With vdW-DF2, we obtain for Co7GeSi6 in P4/mmm a density of states within about 0.4 eV of the Fermi energy of 0.640 states/eV per atom, a spin polarization near the Fermi level of -25.70 % and a highest spin moment of any atom of 0.526 μB. With r²SCAN+D3(BJ), we obtain for LuSe5 in Cmcm (under biaxial strain of +3% in the (010) plane, other dimensions fixed) a density of states within about 0.4 eV of the Fermi energy of 0.568 states/eV per atom, an E_strain of 15.69 meV per atom and a mean in-plane stress (negative in compression) of 2.797 GPa. Calculations on Ta3NbMo2 in P4/mmm with rSCAN yield a density of states within about 0.4 eV of the Fermi energy of 0.947 states/eV per atom. Calculations on D024 TiPt3 (biaxially strained by -1% in the (0001) plane) with r²SCAN (remark: doubtful: the average over energy may be far from the value at the Fermi level itself, and can even change the other way) yield a density of states within about 0.4 eV of the Fermi energy of 0.504 states/eV per atom. With LDA, we obtain for Mg2In4AlZnSn4 in I222 (remark: doubtful) a density of states within about 0.4 eV of the Fermi energy of 0.373 states/eV per atom. With PBEsol, we obtain for UPt4B in P6/mmm (biaxially strained by +1% in the (11-20) plane) a density of states within about 0.4 eV of the Fermi energy of 1.415 states/eV per atom, a spin polarization near the Fermi level of 74.53 %, a highest spin moment of any atom of 2.062 μB, an E_strain of 3.122 meV per atom and a mean in-plane stress (negative in compression) of 3.429 GPa. Calculations on Ti4MnSe8 in R-3m with TASK yield a density of states within about 0.4 eV of the Fermi energy of 0.350 states/eV per atom, a spin polarization near the Fermi level of 76.27 % and a highest spin moment of any atom of 4.414 μB. Calculations on C18H12AuS12 in P-1 with optB86b-vdW yield a density of states within about 0.4 eV of the Fermi energy of 0.125 states/eV per atom. Calculations on CrZn6Ga6 in C2/m with r²SCAN yield a density of states within about 0.4 eV of the Fermi energy of 0.340 states/eV per atom, a spin polarization near the Fermi level of -9.45 % and a highest spin moment of any atom of 3.278 μB. With MS0, we obtain for VCo3 in P63/mmc (under biaxial strain of +3% in the (0001) plane, other dimensions fixed) a density of states within about 0.4 eV of the Fermi energy of 0.675 states/eV per atom. With HSE06, we obtain for Zr3TaSb2As2 in P-6m2 a density of states within about 0.4 eV of the Fermi energy of 0.320 states/eV per atom. Calculations on Pt5Cu7 in Cmmm with HSE12s yield a density of states within about 0.4 eV of the Fermi energy of 0.432 states/eV per atom. Calculations on Cd7Se6Te in C2/m with LDA yield a density of states within about 0.4 eV of the Fermi energy of 0.297 states/eV per atom. With r²SCAN, we obtain for MnRh2Ge4 in P4/mmm a density of states within about 0.4 eV of the Fermi energy of 0.444 states/eV per atom, a G_Hill of 32.00 GPa, a Young's modulus (Voigt–Reuss–Hill average) of 90.22 GPa, a C11 of 203.5 GPa, a C12 of 174.9 GPa and a C13 of 123.7 GPa. With MS0, we obtain for Pb3Si13 in R3m (uniaxially strained by +1.5% along [0001]) a density of states within about 0.4 eV of the Fermi energy of 0.121 states/eV per atom. Calculations on AgAu8In3 in R3m with r²SCAN yield a density of states within about 0.4 eV of the Fermi energy of 0.400 states/eV per atom. With LDA, we obtain for GeIn4STe6 in P-3m1 (constrained to the GeSb4STe6 lattice) a density of states within about 0.4 eV of the Fermi energy of 0.372 states/eV per atom. With r²SCAN, we obtain for CuAl2O4 spinel (remark: doubtful: the cells may be in different spin or electronic states, so their differences needn't come from the stated change) a density of states within about 0.4 eV of the Fermi energy of 0.425 states/eV per atom, a spin polarization near the Fermi level of -96.75 % and a highest spin moment of any atom of 0.668 μB. With HSE06, we obtain for HfZr2Pt4Ge4 in Immm a density of states within about 0.4 eV of the Fermi energy of 0.222 states/eV per atom. Calculations on TaSn2Pt2Se10 in P-3m1 (+1.6% uniaxial strain along [1-100], other dimensions held) with LDA yield a density of states within about 0.4 eV of the Fermi energy of 0.242 states/eV per atom. Calculations on Ta3WAs4 in Pm with TM yield a density of states within about 0.4 eV of the Fermi energy of 0.400 states/eV per atom. With HSE06, we obtain for Nb2MoReSe8 in P3m1 (biaxially strained by -1% in the (0001) plane) a density of states within about 0.4 eV of the Fermi energy of 0.432 states/eV per atom. With r²SCAN+D3(BJ), we obtain for Zr4S2Se5Te in P3m1 (biaxially strained by -1.5% in the (0001) plane) a density of states within about 0.4 eV of the Fermi energy of 0.178 states/eV per atom, an E_strain of 4.826 meV per atom and a mean in-plane stress (negative in compression) of -1.979 GPa. With BLYP, we obtain for Sr4In2C in I41/amd a density of states within about 0.4 eV of the Fermi energy of 0.948 states/eV per atom. Calculations on V2Pt2S6TeSe in Cm with HSE06 yield a density of states within about 0.4 eV of the Fermi energy of 0.209 states/eV per atom, a spin polarization near the Fermi level of 23.31 % and a highest spin moment of any atom of 1.422 μB. With HSE06, we obtain for MnAu8Cu2 in C2/m (biaxially strained by -1.5% in the (100) plane) a density of states within about 0.4 eV of the Fermi energy of 0.232 states/eV per atom, a spin polarization near the Fermi level of -3.50 % and a highest spin moment of any atom of 4.499 μB. With rVV10, we obtain for ScB2N3 in P-6m2 a density of states within about 0.4 eV of the Fermi energy of 0.477 states/eV per atom. Calculations on γ-Ti3O5 with PBEsol yield a density of states within about 0.4 eV of the Fermi energy of 0.701 states/eV per atom. Calculations on FePd2 in Pnma with r²SCAN yield a density of states within about 0.4 eV of the Fermi energy of 0.685 states/eV per atom, a spin polarization near the Fermi level of -66.40 % and a highest spin moment of any atom of 3.392 μB. Calculations on Zr3CN2 in P63/mmc with WC yield a density of states within about 0.4 eV of the Fermi energy of 0.268 states/eV per atom. With r²SCAN, we obtain for HfVCo2B6 in C2/m a density of states within about 0.4 eV of the Fermi energy of 0.283 states/eV per atom. With vdW-DF2, we obtain for Cr2Pt9Cu in I4/mmm (I4/mmm atomic arrangement with 67% mixed pairs) a density of states within about 0.4 eV of the Fermi energy of 1.032 states/eV per atom, a spin polarization near the Fermi level of 33.04 % and a highest spin moment of any atom of 2.438 μB.